Computed values

Task: estimate the HSE06 (relaxed in HSE06) result for interstitial O in a non-crystalline In-Ga-Zn mixed oxide (In:Ga:Zn = 1:1:2 by moles of metal) (ε<sub>F</sub> at the CBM, chemical potential from ½O<sub>2</sub>, site with a peroxo group for q = 0, binding Ga (1.96 Å) and Zn (2.06 Å) through one O, Ga (1.88 Å) and Zn (1.93 Å) through the other) (remark: a learned potential made the glass; not checked against measurements, and a related check on crystals missed; one site in one model).
Answer: energy of formation for charge state 0 1.08 eV, energy of formation for charge state -1 -0.17 eV and energy of formation for charge state -2 -1.76 eV

Q: What does rev-vdW-DF2 give for CC(O)O on Ru(0001) (remark: this method missed its lab check)?
A: The formation energy E<sub>f</sub> with respect to gaseous CH<sub>4</sub>, H<sub>2</sub>O and H<sub>2</sub> is 2.92 eV.

Task: estimate the optB88-vdW//rev-vdW-DF2 result for SiF<sub>3</sub> adsorbed at the Ni-terminated (100) face of δ-Ni<sub>2</sub>Si, with axes b < a < c (remark: the same calculation in rev-vdW-DF2 missed its lab check).
Answer: formation energy E<sub>f</sub> with respect to gaseous HF, SiH<sub>4</sub> and H<sub>2</sub> -4.93 eV

Q: What does r²SCAN give for interstitial O in amorphous InGaZnO4 of low density (5.53 g/cm³) (at a site where it rests at charge 0 as a peroxide ion, with O bonded to Zn at 2.06 Å, Ga at 2.23 Å, In at 2.43 Å, and O bonded to Zn at 2.03 Å, In at 2.19 Å, Fermi level at the conduction band minimum, against ½O2) (remark: a learned potential made the glass; not checked against measurements, and a related check on crystals missed; a single hole may be bound too weakly; one site in one model)?
A: The energy of formation for charge state -1 is -0.10 eV.

Task: estimate the HSE06 result for a Ge vacancy near the SiO<sub>2</sub>/strained Si<sub>0.75</sub>Ge<sub>0.25</sub>(001) interface (in-plane lattice parameter of Si) (6.3 Å into the Si0.75Ge0.25 from interface 1, at a site bonded to 1 Ge + 3 Si, Fermi level at the VBM of Si0.75Ge0.25, against Ge) (remark: one site in one model; not checked against measurements).
Answer: formation energy for a defect charge of 0 3.90 eV and formation energy for a defect charge of -1 4.27 eV

Task: estimate the r²SCAN+rVV10//rev-vdW-DF2 result for PF on Mo(110) (remark: the same calculation in rev-vdW-DF2 missed its lab check; some starts fell apart, so it may be short-lived).
Answer: formation energy E<sub>f</sub> with respect to gaseous HF, PH<sub>3</sub> and H<sub>2</sub> -2.87 eV

Q: What does HSE06 give for interstitial H near the Si<sub>3</sub>N<sub>4</sub>/Al<sub>0.25</sub>Ga<sub>0.75</sub>N interfaces on both polar faces (3.6 Å into the Al0.25Ga0.75N from interface 1, the metal face, (0001), of Al0.25Ga0.75N against Si3N4, bonded to 1 N at charge +1, bonded to 1 Al + 2 Ga at charge -1, Fermi level at the VBM of Al0.25Ga0.75N, against H2 molecules) (remark: one site in one model; its depth differs with its charge; not checked against measurements)?
A: The formation energy for a defect charge of -1 is 4.94 eV.

Q: What does HSE06 give for Cl on O's site in amorphous Ga-Zn oxide (Ga:Zn = 1:2) (at an O site originally bonded to Ga at 1.85 Å, Zn at 1.97 Å, Zn at 2.02 Å, Zn at 2.12 Å, Fermi level at the conduction band minimum, against ½Cl2 and ½O2) (remark: a learned potential made the glass; not checked against measurements; one site in one model; the ion has left its site, so it's more like an interstitial near a neutral vacancy)?
A: The energy of formation for charge state -1 is 2.05 eV.

Task: estimate the RPBE//rev-vdW-DF2 result for SiSiSi adsorbed on Rh(111) (remark: the same calculation in rev-vdW-DF2 missed its lab check; an adsorbate's atoms are at most weakly bonded to each other).
Answer: energy of formation from SiH<sub>4</sub>(g) and H<sub>2</sub>(g) -3.06 eV

Task: estimate the RPBE//rev-vdW-DF2 result for the cyclo[CH(O)CHCHCHCH] surface species on cobalt (0001) (remark: the same calculation in rev-vdW-DF2 missed its lab check).
Answer: formation energy E<sub>f</sub> with respect to gaseous H<sub>2</sub>O, CH<sub>4</sub> and H<sub>2</sub> 7.50 eV

Q: What does optB88-vdW//rev-vdW-DF2 give for adsorbed CH on Ir(111) with preadsorbed Si at 16.5 atoms/nm² (surface cell area 1.03 nm²) (remark: the same calculation in rev-vdW-DF2 missed its lab check on clean surfaces; the surface itself rearranges; the layer rearranges into a lower form than its reference; the layer has a lower arrangement that the search missed; the layer is metastable)?
A: The energy of formation from CH<sub>4</sub>(g) and H<sub>2</sub>(g) is -0.36 eV and the adsorption energy penalty vs. the clean surface (positive = weaker binding) is -0.84 eV.

Q: What does optB88-vdW//rev-vdW-DF2 give for Ti(CH3CH(CH3)O) adsorbed on Si-terminated C54-TiSi2(111) (remark: the same calculation in rev-vdW-DF2 missed its lab check)?
A: The formation energy w.r.t. Ti(s) + CH<sub>4</sub>(g) + H<sub>2</sub>O(g) + H<sub>2</sub>(g) is -0.31 eV.

Q: What does r²SCAN+rVV10//rev-vdW-DF2 give for MoHCp adsorbed on Si-terminated tetragonal MoSi2(112) (remark: the same calculation in rev-vdW-DF2 missed its lab check)?
A: The E<sub>form</sub> (ref. Mo(s), CH<sub>4</sub>(g), H<sub>2</sub>(g)) is 4.11 eV.

Task: estimate the r²SCAN result for a neutral W vacancy in WC (space group P-6m2) (rich limits set by the pure elements or spontaneous vacancies, ignoring other compounds) (remark: not checked against measurements).
Answer: E<sub>f</sub> (W-rich) 6.50 eV and E<sub>f</sub> (C-rich) 6.04 eV

Task: estimate the HISS result for oxygen vacancy near the HfO<sub>2</sub>/Si(001) interface (2.6 Å into the amorphous HfO2 from interface 2, the lower (001) face of Si against HfO2, at a site bonded to 3 Hf, Fermi level at the VBM of Si, against O2 molecules) (remark: one site in one model; a lower structure may be missing; not checked against measurements).
Answer: formation energy for a defect charge of +2 3.25 eV

Task: estimate the RPBE//rev-vdW-DF2 result for SiH<sub>3</sub>SiH<sub>2</sub>SiH<sub>2</sub> adsorbate on Mo<sub>3</sub>Si(110), Si-terminated (remark: the same calculation in rev-vdW-DF2 missed its lab check; an adsorbate has partly split).
Answer: energy of formation from SiH<sub>4</sub>(g) and H<sub>2</sub>(g) -0.87 eV